1. intermetallic AgAu(101) surface (P4/mmm, tetragonal), 9.4 Å film: GGA-PBEsol (remark: doubtful: the k-mesh, or the interpolation on it, may be too coarse) work function 5.0 eV
2. In3NP2 (P3m1, trigonal), Si substituting for N, 1 in 4: rev-vdW-DF2 substitution energy 0.3 eV
3. tantalum niobium tungsten phosphide (TaNbWP3) (Amm2, orthorhombic): r²SCAN DOS within ~0.4 eV of EF 0.324 states/eV per atom
4. cadmium mercury telluride (CdHgTe2) (R3m, rhombohedral), neutral Cd antisite on the Hg site, 28-atom cell: GGA-PBEsol mean outward relaxation of the nearest neighbours around the defect -0.006 angstrom, maximum atomic displacement in the host lattice 0.007 angstrom
5. WGeSi (I4mm, tetragonal): GGA-PBE bulk modulus 198 GPa
6. intermetallic TiNbAl6(010) surface (C2/m, monoclinic), 9.6 Å film: GGA-PBE work function 4.3 eV
7. YSc2InN4 (I-4m2): PET-OMAD-S (machine-learned potential) C44 124.6 GPa
8. wurtzite BeSe(11-20) surface, 14.6 Å film: HSE03 electron affinity 2.6 eV